According to PET-OMat-S (machine-learned potential), Ni2PdPt in No. 99 has a polycrystalline shear modulus in the Voigt-Reuss-Hill approximation of 72.19 GPa, an E_Hill of 193.2 GPa, a second-order elastic constant C11 of 307.0 GPa, a second-order elastic constant C12 of 135.6 GPa, a second-order elastic constant C13 of 172.8 GPa and a second-order elastic constant C33 of 223.9 GPa.
At the SevenNet-l3i5 (machine-learned potential) level, body-centered cubic Ru (remark: doubtful: the cell is unstable against strain in DFT) shows a polycrystalline shear modulus in the Voigt-Reuss-Hill approximation of 43.46 GPa, an E_Hill of 123.8 GPa, a second-order elastic constant C11 of 276.0 GPa, a second-order elastic constant C12 of 273.7 GPa, a second-order elastic constant C44 of 139.2 GPa and a Poisson's ratio (Voigt–Reuss–Hill average) of 0.425. Measurements on Ru (P63/mmc) find a shear modulus of 170 GPa (296 K). Measurements on Ru (hcp, P63/mmc) find a Young's modulus of 413.8 GPa and a Poisson's ratio of 0.25.
According to MACE-MPA-0 (machine-learned potential), VSi3C4 in No. 156 has a polycrystalline shear modulus in the Voigt-Reuss-Hill approximation of 103.9 GPa, an E_Hill of 265.1 GPa, a second-order elastic constant C11 of 363.5 GPa, a second-order elastic constant C12 of 124.3 GPa, a second-order elastic constant C13 of 103.9 GPa and a second-order elastic constant C33 of 383.1 GPa.
At the PET-MAD-S 1.6+D3(BJ) (machine-learned potential) level, InScLuN3 in No. 44 shows a polycrystalline shear modulus in the Voigt-Reuss-Hill approximation of 127.2 GPa, an E_Hill of 310.2 GPa, a Poisson's ratio (Voigt–Reuss–Hill average) of 0.220, an aggregate compressional wave velocity VP of 6.447 km s⁻¹, a speed of sound (shear waves, polycrystal) of 3.865 km s⁻¹ and a Debye temperature from elastic constants of 552.3 K.
According to PBEsol, Se in P3221 (at 4.5 GPa) has a polycrystalline shear modulus in the Voigt-Reuss-Hill approximation of 36.54 GPa, an E_Hill of 91.91 GPa, an enthalpy difference with respect to the C2/m structure of -53.04 meV/atom, a Poisson's ratio (Voigt–Reuss–Hill average) of 0.258, an aggregate compressional wave velocity VP of 4.278 km s⁻¹ and a speed of sound (shear waves, polycrystal) of 2.444 km s⁻¹. Experiment gives Se (amorphous) at ambient pressure a shear modulus of 3.76 GPa (ultrasonic sound velocity), a Young's modulus of 10 GPa, a Poisson's ratio of 0.331 (298 K), a longitudinal speed of sound of 1.83 km/s and a transverse speed of sound of 0.96 km/s (290 K).
According to LDA, Cu3LiO2 in No. 166 has a polycrystalline shear modulus in the Voigt-Reuss-Hill approximation of 5.24 GPa, an E_Hill of 15.48 GPa, a second-order elastic constant C11 of 124.5 GPa, a second-order elastic constant C12 of 116.9 GPa and a second-order elastic constant C13 of 107.6 GPa.
According to PET-OMat-S (machine-learned potential), Al6NiCo2 in No. 164 has a polycrystalline shear modulus in the Voigt-Reuss-Hill approximation of 42.67 GPa, an E_Hill of 113.6 GPa, a second-order elastic constant C11 of 168.7 GPa, a second-order elastic constant C12 of 83.24 GPa, a second-order elastic constant C13 of 84.56 GPa and a second-order elastic constant C33 of 166.3 GPa.
At the PET-OMat-S (machine-learned potential) level, WVO5 in No. 25 shows a polycrystalline shear modulus in the Voigt-Reuss-Hill approximation of 70.31 GPa, an E_Hill of 183.6 GPa, a Poisson's ratio (Voigt–Reuss–Hill average) of 0.305, an aggregate compressional wave velocity VP of 6.696 km s⁻¹, a speed of sound (shear waves, polycrystal) of 3.545 km s⁻¹ and a Debye temperature from elastic constants of 497.3 K.
At the SevenNet-l3i5 (machine-learned potential) level, LaRu3Pb2 in P6/mmm shows a polycrystalline shear modulus in the Voigt-Reuss-Hill approximation of 26.66 GPa, an E_Hill of 74.76 GPa, a second-order elastic constant C11 of 151.3 GPa, a second-order elastic constant C12 of 115.0 GPa, a second-order elastic constant C13 of 107.0 GPa and a second-order elastic constant C33 of 184.8 GPa.
At the PET-MAD-S 1.6 (machine-learned potential) level, HgCd2S2Se in No. 156 shows a polycrystalline shear modulus in the Voigt-Reuss-Hill approximation of 14.81 GPa, an E_Hill of 40.72 GPa, a second-order elastic constant C11 of 76.33 GPa, a second-order elastic constant C12 of 46.62 GPa, a second-order elastic constant C13 of 39.29 GPa and a second-order elastic constant C33 of 83.79 GPa.
According to PET-OMat-S (machine-learned potential), Fe2Cu2InAl in P-6m2 has a polycrystalline shear modulus in the Voigt-Reuss-Hill approximation of 37.37 GPa, an E_Hill of 100.8 GPa, a second-order elastic constant C11 of 179.4 GPa, a second-order elastic constant C12 of 124.8 GPa, a second-order elastic constant C13 of 46.45 GPa and a second-order elastic constant C33 of 208.3 GPa.
At the CHGNet 0.3.0 (machine-learned potential) level, TiWO5 in Pmn21 shows a polycrystalline shear modulus in the Voigt-Reuss-Hill approximation of 42.90 GPa, an E_Hill of 117.2 GPa, a Poisson's ratio (Voigt–Reuss–Hill average) of 0.366, an aggregate compressional wave velocity VP of 6.100 km s⁻¹, a speed of sound (shear waves, polycrystal) of 2.804 km s⁻¹ and a Debye temperature from elastic constants of 394.5 K.
At the PET-OMat-S (machine-learned potential) level, Li2HfWO6 in R3 shows a polycrystalline shear modulus in the Voigt-Reuss-Hill approximation of 92.17 GPa, an E_Hill of 223.5 GPa, a second-order elastic constant C11 of 233.9 GPa, a second-order elastic constant C12 of 46.38 GPa, a second-order elastic constant C13 of 89.59 GPa and a second-order elastic constant C33 of 257.0 GPa.
At the SevenNet-l3i5 (machine-learned potential) level, MoFe2Al in Fm-3m shows a polycrystalline shear modulus in the Voigt-Reuss-Hill approximation of 53.29 GPa, an E_Hill of 148.5 GPa, a second-order elastic constant C11 of 272.5 GPa, a second-order elastic constant C12 of 212.2 GPa, a second-order elastic constant C44 of 78.02 GPa and a Poisson's ratio (Voigt–Reuss–Hill average) of 0.393.
At the PBEsol level, TiSiO4 in No. 216 (on the lattice of ZrSiO4) shows a polycrystalline shear modulus in the Voigt-Reuss-Hill approximation of 32.92 GPa, an E_Hill of 84.71 GPa, a second-order elastic constant C11 of 98.66 GPa, a second-order elastic constant C12 of 49.84 GPa and a second-order elastic constant C44 of 40.23 GPa.
At the PET-OMat-S (machine-learned potential) level, SbInP2 in No. 8 shows a polycrystalline shear modulus in the Voigt-Reuss-Hill approximation of 17.27 GPa and an E_Hill of 43.44 GPa.